When rhombohedral GeSi14Sn (space group R3) is calculated with WC (remark: doubtful: it includes the strain energy of another functional's geometry), the energy of mixing ΔE_mix (reference states: GeSi7 and SnSi7, both in space group R3) is 2.261 meV per atom.